DFT results

When Al1 Sc3 (Pm-3m) is calculated with DFT (LDA), the E_form is -0.28 eV atom⁻¹.